{"compound": "NiCl₂(101̄4) facet", "system": "top Ni atom (originally bonded to 5 Cl) carrying 2 Br (the surface has 2 Cl fewer), cell area 1.44 nm²", "method": "r²SCAN+rVV10", "Bader charge of the Ni atom [e]": 1.04, "total Bader charge of the ligands [e]": -0.96, "outward displacement of the Ni atom [Å]": 0.04, "length of the Ni atom's shortest bond to the surface [Å]": 2.32, "number of the Ni atom's remaining bonds to the surface": 3}
{"compound": "cubic BAs", "space_group": "F-43m", "system": "interstitial Ni", "method": "r2SCAN", "Bader charge of the Ni atom (defect charge 0) [e]": 0.15}
{"compound": "adatom on Ni(111)", "system": "added Ni atom (originally bonded to 3 Ni) carrying 2 hfac, cell area 1.30 nm²", "method": "r²SCAN+rVV10", "remark": "crowded by its periodic images", "Bader charge of the Ni atom [e]": 1.01, "total Bader charge of the ligands [e]": -3.09, "outward displacement of the Ni atom [Å]": 0.25, "length of the Ni atom's shortest bond to the surface [Å]": 2.45, "number of the Ni atom's remaining bonds to the surface": 2}